Computed values

compound & symmetry & method & remark & onset of direct absorption at 1 per μm [eV] & calculated onset above band gap [eV] & onset of direct absorption at 10 per μm [eV] & direct absorption at 589 nm [per μm] & efficiency of an ideal solar cell 0.5 μm thick by direct absorption [%] \\
\hline
Ca2CdTeO6 & P21/c & r²SCAN shifted to the HSE06 gap & - & 4.45 & 0.68 & 4.84 & 0.00 & 0.0 \\
trigonal Bi2Mg4O9 & P-3c1 & r²SCAN shifted to the HSE06 gap & - & 2.89 & 0.04 & 3.38 & 0.00 & 5.9 \\
orthorhombic RbCdMoF6 & Imma & r²SCAN+U shifted to the HSE06 gap & - & 5.21 & 2.02 & 6.75 & 0.00 & 0.1 \\
triclinic C17H16O2S & P-1 & r²SCAN+rVV10 shifted to the HSE06 gap & - & 3.88 & 0.01 & 3.88 & 0.00 & 0.1 \\
monoclinic C15H10CsNO5 & P2_1 & r²SCAN+rVV10 shifted to the HSE06 gap & - & 3.19 & 0.08 & 3.59 & 0.00 & 2.7 \\
monoclinic AgHgVO4 & C2 & r²SCAN shifted to the HSE06 gap & - & 3.23 & 0.44 & 4.19 & 0.00 & 2.2 \\
triclinic Li6Sn2O7 & P-1 & r²SCAN shifted to the HSE06 gap & - & 4.87 & 0.23 & 5.65 & 0.00 & 0.0 \\
monoclinic BaZn2F6 & C2/m & r²SCAN shifted to the HSE06 gap & - & 8.09 & 1.16 & 8.52 & 0.00 & 0.0 \\
tetragonal Rb2TlCd2F7 & I4/mmm & r²SCAN shifted to the HSE06 gap & - & 6.27 & 0.56 & 6.34 & 0.00 & 0.0 \\
orthorhombic yttrium orthoborate & Cmcm & r²SCAN shifted to the HSE06 gap & - & 7.32 & 0.24 & 7.78 & 0.00 & 0.0 \\
RbBBr4 & Cmcm & r²SCAN+rVV10 shifted to the HSE06 gap & - & 6.15 & 0.21 & 6.60 & 0.00 & 0.0 \\
triclinic KLiSeO3·2H2O & P1 & r²SCAN shifted to the HSE06 gap & - & 6.44 & 0.36 & 6.49 & 0.00 & 0.0 \\
monoclinic LiPaBr5 & C2/c & r²SCAN+rVV10 shifted to the HSE06 gap & - & 4.53 & 1.26 & 5.58 & 0.00 & 0.2 \\
monoclinic Pb2MgUO6 & P2_1/c & r²SCAN shifted to the HSE06 gap & - & 3.00 & 0.24 & 4.24 & 0.00 & 4.6 \\
monoclinic LiMgBr3 & C2/m & r²SCAN+rVV10 shifted to the HSE06 gap & - & 5.62 & 0.05 & 6.44 & 0.00 & 0.0 \\
rhombohedral Mg3ZnCl8 & R-3m & r²SCAN+rVV10 shifted to the HSE06 gap & - & 6.17 & 0.25 & 7.43 & 0.00 & 0.0 \\
Sr2NdBiO6 & P21/c & r²SCAN shifted to the HSE06 gap & 4f levels left out & 4.08 & 0.48 & 4.33 & 0.00 & 0.0 \\
orthorhombic Sn2IF3 & Cmcm & r²SCAN shifted to the HSE06 gap & - & 3.54 & 0.29 & 3.92 & 0.00 & 1.0 \\
rhombohedral CsLi2CeCl6 & R-3 & r²SCAN+U shifted to the HSE06 gap & - & 6.27 & 1.42 & 7.90 & 0.00 & 0.0 \\
orthorhombic Co2(TeO3)F2 & Pnma & r²SCAN+U shifted to the HSE06 gap & - & 4.54 & 0.13 & 5.18 & 0.00 & 0.0 \\
rhombohedral nickel(II) perchlorate & R-3 & r²SCAN+rVV10 shifted to the HSE06 gap & - & 5.66 & 0.15 & 5.95 & 0.00 & 0.0 \\
BaMgH4 & Cmcm & r²SCAN shifted to the HSE06 gap & - & 3.64 & 0.36 & 4.83 & 0.00 & 0.5 \\
monoclinic Pb2TiO(AsO4)2 & P2_1/c & r²SCAN shifted to the HSE06 gap & - & 4.06 & 0.15 & 4.57 & 0.00 & 0.0 \\
RaBiO2Br & Cmcm & r²SCAN+rVV10 shifted to the HSE06 gap & - & 4.55 & 0.47 & 4.93 & 0.00 & 0.0 \\